Computed values

With r2SCAN+rVV10, we obtain for scandium and fluorine co-doped monoclinic Hf0.5Zr0.5O2 (P21/c) with cation-site and anion-site dopant fractions of 3.12% and 1.56% respectively (stress-free, Zr16Hf15ScO63F SQS supercell, one configuration) a monoclinic angle of 99.2 degrees and a volume per cation of 34.66 Å3. Calculations on monoclinic (P21/c) HfO2 with La on 6.25% of the cation sites and compensating vacancies on 1.56% of the O sites, with the dopants filling adjacent cation planes in turn, normal to the polar phase's b axis (stress-free, Hf30La2O63 cell) with r2SCAN+rVV10 yield a monoclinic angle of 98.6 degrees and a volume per cation of 34.76 Å3. Calculations on monoclinic (P21/c) ZrO2 with Sr on 3.12% of the cation sites, compensating vacancies on 1.56% of the O sites and uncompensated vacancies on 3.12% of the O sites (stress-free, one quasi-random Zr31SrO61 cell) with r2SCAN+rVV10 yield a monoclinic angle of 98.7 degrees and a volume per cation of 35.04 Å3.